{"formula": "K2NiF4-type Ca2GeO4", "sg": "I4/mmm", "xc": "DFT-r2SCAN", "median energy of the optical transitions [eV]": 9.855}
{"formula": "trigonal MgAl2SnO6 (magnesium aluminum tin oxide)", "sg": "No. 164", "case": "P = 1.5 GPa", "xc": "SCAN+rVV10", "median energy of the optical transitions [eV]": 10.44}
{"formula": "orthorhombic MgAsP", "sg": "No. 21", "case": "[001], [010] shear strain component = +2.25%", "xc": "HSE06+BSE", "median energy of the optical transitions [eV]": 4.205}
{"formula": "BaCu2Se2", "sg": "Pnma", "case": "-1.5% biaxial strain in the (001) plane", "xc": "DFT-r2SCAN", "median energy of the optical transitions [eV]": 4.307, "energy relative to the unstrained cell [meV/atom]": 4.000, "mean in-plane stress, positive in tension [GPa]": -1.910}
{"formula": "trigonal In3Al3Sb2As4", "sg": "No. 156", "xc": "DFT-PBEsol", "median energy of the optical transitions [eV]": 3.375}
{"formula": "orthorhombic CdPb3SSe3", "sg": "No. 38", "case": "Amm2 configuration", "xc": "M06", "median energy of the optical transitions [eV]": 3.974}
{"formula": "triclinic AgAlGeS4", "sg": "No. 1", "xc": "DFT-PBEsol", "remark": "doubtful: it relaxed to a cell whose proportions differ from the given one's by over 8%", "median energy of the optical transitions [eV]": 4.494, "energy relative to the I-4 order [meV/atom]": 84.70}
{"formula": "BaZrF6", "sg": "Fm-3m", "case": "-0.75% biaxial strain in the (110) plane", "xc": "HSE06+BSE", "median energy of the optical transitions [eV]": 9.868}
{"formula": "monoclinic cadmium metaniobate (CdNb2O6)", "sg": "No. 12", "xc": "LAK", "median energy of the optical transitions [eV]": 7.735}
{"formula": "tetragonal NaLiRaSnSe4", "sg": "No. 82", "case": "under biaxial strain of -0.8% in the (001) plane", "xc": "DFT-PBEsol", "median energy of the optical transitions [eV]": 4.985, "energy relative to the unstrained cell [meV/atom]": 0.798, "mean in-plane stress, positive in tension [GPa]": -0.542}
{"formula": "orthorhombic POCl3", "sg": "No. 31", "case": "P = 4.5 GPa", "xc": "mBJ", "median energy of the optical transitions [eV]": 11.95}
{"formula": "BaSiO3", "sg": "P212121", "case": "-1.2% biaxial strain in the (001) plane", "xc": "DFT-r2SCAN", "median energy of the optical transitions [eV]": 12.02, "energy relative to the unstrained cell [meV/atom]": 2.322, "mean in-plane stress, positive in tension [GPa]": -1.702}
{"formula": "rhombohedral KInC2O6", "sg": "No. 148", "xc": "HSE06+BSE", "median energy of the optical transitions [eV]": 10.27}
{"formula": "orthorhombic NaCd2InS4 (sodium cadmium indium sulfide)", "sg": "No. 42", "xc": "B1WC", "median energy of the optical transitions [eV]": 6.765}
{"formula": "RaPtCl6", "sg": "R-3m", "case": "+0.75% biaxial strain in the (0001) plane", "xc": "SG4", "median energy of the optical transitions [eV]": 5.998, "energy relative to the unstrained cell [meV/atom]": 0.036, "mean in-plane stress, positive in tension [GPa]": 0.141}
{"formula": "orthorhombic Sn2STe", "sg": "No. 38", "xc": "SCAN+rVV10", "median energy of the optical transitions [eV]": 1.472}
{"formula": "chalcostibite copper antimony disulfide", "xc": "rev-vdW-DF2", "median energy of the optical transitions [eV]": 2.758}
{"formula": "orthorhombic magnesium sesquicarbide (Mg2C3)", "sg": "No. 58", "xc": "r2SCAN+rVV10", "median energy of the optical transitions [eV]": 5.110}
{"formula": "monoclinic ruthenium tetroxide (RuO4)", "sg": "No. 15", "case": "+0.75% strain applied along the [100] axis", "xc": "rev-vdW-DF2", "median energy of the optical transitions [eV]": 4.316, "energy relative to the unstrained cell [meV/atom]": -0.037, "uniaxial stress, positive in tension [GPa]": 0.160}
{"formula": "Mg2WO5", "sg": "Cmcm", "xc": "DFT-PBEsol", "median energy of the optical transitions [eV]": 6.430}
{"formula": "orthorhombic BaLuCuS3 (barium lutetium copper sulfide)", "sg": "No. 63", "xc": "DFT-r2SCAN", "median energy of the optical transitions [eV]": 6.121}
{"formula": "Y2ScBN4", "sg": "I-4m2", "xc": "DFT-r2SCAN", "median energy of the optical transitions [eV]": 3.370}
{"formula": "cubic Cs2AgRhCl6 (cesium silver rhodium chloride)", "sg": "No. 225", "xc": "WC", "median energy of the optical transitions [eV]": 3.593}
{"formula": "Cd2HgSe2Te", "sg": "P3m1", "xc": "DFT-r2SCAN", "median energy of the optical transitions [eV]": 3.468}